Simulation summary

Si on Hf's site near the interface of monoclinic HfO2(001) on amorphous SiO2 (0.4 Å into the monoclinic HfO2 from interface 2, at a site bonded to 7 O) was studied in HISS (remark: one site in one model; a metastable level in HSE06; includes a wider rearrangement of the stack; not converged with the cell's size; the same calculation in HSE06 missed its lab check), where its CTL (-1/-2) relative to the m-HfO2 VBM equals 5.89 eV.